| Compound | Symmetry | System | Theory | Result |
|---|---|---|---|---|
| PbCdTi2 | Pmmm | - | DFT-PBEsol | N(E) within ~0.4 eV of E_F 0.927 states/eV per atom |
| W5Ge3 | P63/mcm | (10-10) biaxial strain, ε = +0.5% | DFT-r2SCAN | N(E) within ~0.4 eV of E_F 0.658 states/eV per atom |
| WSe3 | P6/mmm | - | DFT-PBEsol | N(E) within ~0.4 eV of E_F 0.707 states/eV per atom; G_H 31.39 GPa; VRH-averaged elastic modulus E 80.53 GPa; elastic tensor component C11 127.6 GPa; elastic tensor component C12 31.83 GPa; elastic tensor component C13 18.62 GPa |
| TiNiAl | Amm2 | - | DFT-PBE | N(E) within ~0.4 eV of E_F 0.903 states/eV per atom; electron spin polarization in an energy window around E_F 11.61 %; highest spin moment of any atom 0.503 μB |
| delta-MoN | P63mc | - | PBE+D2 | N(E) within ~0.4 eV of E_F 0.404 states/eV per atom |
| ZrMoPt4Si6 | Pm | -0.75% uniaxial strain along [001] | DFT-PBEsol | N(E) within ~0.4 eV of E_F 0.282 states/eV per atom; strain energy E_s 0.569 meV per atom; longitudinal stress in uniaxial tension (+) or compression (−) -1.609 GPa |
| VMg14Na | P-6m2 | - | LDA (VWN) | N(E) within ~0.4 eV of E_F 0.545 states/eV per atom; electron spin polarization in an energy window around E_F 11.51 %; highest spin moment of any atom 2.533 μB |
| ZrHf2Cr3N6 | Amm2 | sheared by +4.5% between the [010] and [100] axes | DFT-r2SCAN | N(E) within ~0.4 eV of E_F 0.279 states/eV per atom; electron spin polarization in an energy window around E_F 13.53 %; highest spin moment of any atom 2.868 μB |